Calculated properties

With RPBE on rescaled r2SCAN geometries, we obtain for an additional F atom in a-Ru70Ta30 (one supercell, rate-limiting saddle of the lowest-barrier percolating path, Ta at 2.04 and 2.06 Å and Ru at 2.24 Å nearby, without ZPE) (remark: not checked against measurements; for H in metallic glasses such barriers are mostly above the measured ones; a learned potential made the glass) an activation energy of permeation (per atom, from F2 gas) of 0.90 eV.

With HISS, we obtain for In-site Cu near the a-HfO2/a-In3GaZn2O8 interface (site in the amorphous In3GaZn2O8 film, 0.6 Å off interface 2, CN = 6 (O)) (remark: one site in one model; one charge is only metastable; the glass itself may hold the carrier) a transition level above valence band of amorphous In3GaZn2O8 (-1/-2) of 4.04 eV.

With r2SCAN+rVV10, we obtain for a shorted capacitor of polar (Pca21) Hf0.5Zr0.5O2 (001) between Ti-ended TiN(111) electrodes (8 cation planes thick, ordered alloy, rock-salt TiN strained to fit the film, abrupt single-domain model, polarization counted from cubic fluorite, with W in place of all the outermost cations and 1 O added for each outermost cation at its top interface) (remark: not checked against measurements) an energy difference between the polarities (polarized up minus down) of -1.58 J/m² and a voltage on the top electrode that makes both polarities equally stable (to first order) of 1.58 V.

With r2SCAN+rVV10, we obtain for ZrCl4 adsorbed on the bare (111) surface of Ge in a (2×2) adatom plus rest-atom reconstruction (adsorbed without dissociation, 0.60/nm²) a deformation energy of the surface of 0.09 eV, a deformation energy of the adsorbate of 0.34 eV, an interaction energy of the deformed adsorbate and surface of -1.45 eV, a nonlocal dispersion term of the adsorption energy of -0.39 eV, a zero-point energy change on adsorption of 0.01 eV and a highest harmonic wavenumber of the adsorbate of 380 cm-1.